Calculated properties

When Mn3Ta2O8 (I4_1/a) is calculated with r²SCAN, corrected for spin-orbit coupling, the formation energy is -2.58 eV per atom.
When Re2C (P6_3/mmc) is calculated with DFT (PBE), the volume is 11.7 Å³ per atom.